Computed values

RPBE on r²SCAN geometries predicts that Be on N's site in V2N [P-31m] (the lowest of the inequivalent sites) (remark: not checked against measurements) has a solution energy (against bulk Be and N2) of 3.96 eV.

PBEsol on r²SCAN geometries predicts that an extra Au atom in amorphous TaN (relaxed from the largest voids, mean over sites) (remark: not checked against measurements; a learned potential made the glass; an estimate, as the glass settled further at some sites) has a solution energy (against bulk Au) of 0.65 eV.

r²SCAN predicts that a potassium dopant on a silicon site (K<sub>Si</sub>) in MoSi<sub>2</sub> [No. 139] (remark: not checked against measurements; may not be converged with the cell's size) has a solution energy (against bulk K and bulk Si) of 6.57 eV.

optB86b-vdW on r²SCAN geometries gives Zn on Nb's site in NbN [P-6m2] (rich limits set by the pure elements or spontaneous vacancies, ignoring other compounds) (remark: not checked against measurements) a solution energy (Nb-rich, Zn from bulk Zn) of 4.06 eV and a solution energy (N-rich, Zn from bulk Zn) of 1.39 eV.

r²SCAN gives a zinc dopant on a silicon site (Zn<sub>Si</sub>) in ZrSi<sub>2</sub> [No. 63] (the lowest of the inequivalent sites) (remark: not checked against measurements) a solution energy (against bulk Zn and bulk Si) of 0.04 eV.

r²SCAN gives an extra W atom in amorphous HfO2 (charge 0, mean over cells' lowest sites) (remark: not checked against measurements; a learned potential made the glass; the glass settled further in some cells) a solution energy (against bulk W) of 4.39 eV and a solution energy (against a free W atom) of -3.53 eV.

RPBE on r²SCAN geometries gives a beryllium dopant on a molybdenum site (Be<sub>Mo</sub>) in MoC [No. 187] (remark: not checked against measurements) a solution energy (against bulk Be and bulk Mo) of 3.90 eV.

optB86b-vdW on r²SCAN geometries gives Ti on Ir's site in IrAl [Pm-3m] (remark: not checked against measurements) a solution energy (against bulk Ti and bulk Ir) of 1.41 eV.

optB86b-vdW on r²SCAN geometries gives a lithium dopant on a silicon site (Li<sub>Si</sub>) in TiSi [No. 62] (remark: not checked against measurements) a solution energy (against bulk Li and bulk Si) of 2.13 eV.

optB86b-vdW on r²SCAN geometries predicts that a ruthenium dopant on an osmium site (Ru<sub>Os</sub>) in OsAl [No. 221] (remark: not checked against measurements) has a solution energy (against bulk Ru and bulk Os) of -0.51 eV.

PBEsol on rescaled r²SCAN geometries gives bromine trapped by the aluminum vacancy in RuAl [No. 221] (Br next to 8 Ru and 6 Al, including the vacancy's formation, Br taken from Br2 gas, removed Al referred to the pure element) (remark: not checked against measurements) a solution energy (without zero-point energy) of 3.65 eV and a solution energy (with zero-point energy from r2SCAN) of 3.67 eV.

PBEsol on r²SCAN geometries predicts that an added Ir atom in a-Ga<sub>2</sub>O<sub>3</sub> (charge 0, mean over cells' lowest sites) (remark: not checked against measurements; a learned potential made the glass; charge or spin leaves the guest in some cells) has a solution energy (against bulk Ir) of 2.94 eV and a solution energy (against a free Ir atom) of -5.43 eV.